* Zn5Ga5SbAs4S5 (Pmm2): TASK theoretical energy difference ΔEg between the smallest direct and fundamental band gaps in TASK 0.00 eV
* BeIn6As4Se4 (F-43m): TASK theoretical energy difference ΔEg between the smallest direct and fundamental band gaps in TASK 0.00 eV
* In4As2Se9 (P31m): TASK theoretical energy difference ΔEg between the smallest direct and fundamental band gaps in TASK 0.67 eV
* Cu2ZnGaSi2P3S3 (P31): TASK theoretical energy difference ΔEg between the smallest direct and fundamental band gaps in TASK 0.34 eV
* MgZnNBr (Pna21): TASK theoretical energy difference ΔEg between the smallest direct and fundamental band gaps in TASK 0.00 eV
* AgCuIn2S4 (Pc): TASK theoretical energy difference ΔEg between the smallest direct and fundamental band gaps in TASK 0.00 eV
* Be2Al2O5 (C2221): TASK theoretical energy difference ΔEg between the smallest direct and fundamental band gaps in TASK 0.10 eV
* CuAu-ordered CuGaS2: TASK theoretical energy difference ΔEg between the smallest direct and fundamental band gaps in TASK 0.00 eV
* ZnSi2As2 (I41/amd): TASK theoretical energy difference ΔEg between the smallest direct and fundamental band gaps in TASK 0.00 eV
* Sr3AgHClF3 (Imm2): TASK theoretical energy difference ΔEg between the smallest direct and fundamental band gaps in TASK 0.45 eV
* ZrTi4Sn3O16 (Pc): TASK theoretical energy difference ΔEg between the smallest direct and fundamental band gaps in TASK 0.00 eV
* SiP (P63/mmc): TASK theoretical energy difference ΔEg between the smallest direct and fundamental band gaps in TASK 1.40 eV
* KLi2YP2 (P-3m1): TASK theoretical energy difference ΔEg between the smallest direct and fundamental band gaps in TASK 0.72 eV
* ZnBeO2 (I-42d): TASK theoretical energy difference ΔEg between the smallest direct and fundamental band gaps in TASK 0.00 eV
* schafarzikite-type ZnSb2O4: TASK theoretical energy difference ΔEg between the smallest direct and fundamental band gaps in TASK 0.00 eV
* CuGa2AsS2 (I-4m2): TASK theoretical energy difference ΔEg between the smallest direct and fundamental band gaps in TASK 0.00 eV
* In6MoO12 (R-3): TASK theoretical energy difference ΔEg between the smallest direct and fundamental band gaps in TASK 0.03 eV
* InGaSeS2 (Cmc21): TASK theoretical energy difference ΔEg between the smallest direct and fundamental band gaps in TASK 0.14 eV
* Li6MoO6 (R-3): TASK theoretical energy difference ΔEg between the smallest direct and fundamental band gaps in TASK 0.05 eV
* Mg3N2 (P-3m1): TASK theoretical energy difference ΔEg between the smallest direct and fundamental band gaps in TASK 0.00 eV
* Na3AlF6 (R3): TASK theoretical energy difference ΔEg between the smallest direct and fundamental band gaps in TASK 0.02 eV
* InSiSe3 (P-31m): TASK theoretical energy difference ΔEg between the smallest direct and fundamental band gaps in TASK 0.44 eV
* Zr2Se3S3 (Pm): TASK theoretical energy difference ΔEg between the smallest direct and fundamental band gaps in TASK 0.10 eV
* SnSiAs2 (P3m1): TASK theoretical energy difference ΔEg between the smallest direct and fundamental band gaps in TASK 0.41 eV